{"formula": "rearranged form of hydroxylated hexagonal La2O3(0001), with OH", "case": "recoil ejection of OH from the surface, kick along the outward normal to the group OH as a whole, which has 2 O-La bonds to the surface and whose O lies 0.76 Å below the highest atom, 1.20 nm² cell at 0 K, one trajectory after a recoil of 6.239 eV", "xc": "r2SCAN molecular dynamics", "normal kinetic energy of OH at 6.49 fs [eV]": 5.72, "normal kinetic energy of OH at 13.42 fs [eV]": 4.80, "normal kinetic energy of OH at 19.66 fs [eV]": 4.08, "normal kinetic energy of OH at 27.79 fs [eV]": 3.36, "normal kinetic energy of OH at 36.62 fs [eV]": 2.81, "normal kinetic energy of OH at 45.62 fs [eV]": 2.42}